copper (Fm-3m, #225), (111) cleavage through a layer of substitutional Ag on Cu sites, 9.04 Ag per nm² or 1 per 2 primitive cells of the plane, neutral cell, cut between atomic planes 2.06 Å apart, with Ag in the crystal before cleaving; r²SCAN; q_Bader(Ag) -0.12 e; nearest-neighbor Ag-Ag distance 2.527 Å; dilation normal to the plane of the sheet 0.31 Å